Computed values

formula  symmetry  case  method  result
EuGe2-type CaSi2  P-3m1  (11-20) surface, 9.7 Å film  PBE  electron work function 3.95 eV
ordered Si1.5Ge0.5C (110)  No. 20  9.1 Å thick film  PBEsol  calculated energy gap 0.39 eV
In3Al3P4As2  No. 8  -  MACE-MPA-0+D3(BJ) (machine-learned potential)  formation energy -0.34 eV per atom
Ga5P2As2Sb  No. 119  -  PET-OMat-S (machine-learned potential)  bulk modulus B_0 60 GPa